Formula & Theory & Remark & Thermochemical threshold energy at 0 K [eV] \\
\hline
reaction C(OH)$_{2}$(g) + e⁻ → C(OH)⁺(g) + OH⁻(g) + e⁻ & PBE0-D3(BJ)//ωB97X-D3(BJ) & not checked against measurements & 11.22 \\
YCl(SH)⁺ formation from gas-phase YCl$_{2}$(SH) (e⁻ + YCl$_{2}$(SH) → YCl(SH)⁺ + Cl + 2e⁻) & r2SCAN-D4//ωB97X-D3(BJ) & not checked against measurements & 11.67 \\